Computed values

With HSE06, we obtain for V_O + NH near the interface of a-SiO2 on a-InGaZnO4 (model no. 2) (0.4 Å deep in a-SiO2, measured from interface 1) (remark: one site in one model; includes a wider rearrangement of the stack; not checked against measurements) a binding energy (positive if bound) relative to a free NH radical (charge 0 before and after) of 4.86 eV, a binding energy (positive if bound) relative to a free NH radical (Fermi level at the VBM of amorphous InGaZnO4) of 1.76 eV, a binding energy (positive if bound) relative to a free NH radical (Fermi level at mid-gap of amorphous InGaZnO4) of 4.39 eV and a binding energy (positive if bound) relative to a free NH radical (Fermi level at the CBM of amorphous InGaZnO4) of 4.86 eV.